DFT results

According to PBEsol, CdSnF6 (P312) (lattice parameters set to MgSnF6 values) (remark: without LO-TO splitting) has a highest phonon wavenumber at q = 0 (without LO–TO splitting) of 616 1/cm. According to SG4, AuPdIn (C2/m) has a density of states within about 0.2 eV of the Fermi energy of 0.387 states/eV per atom.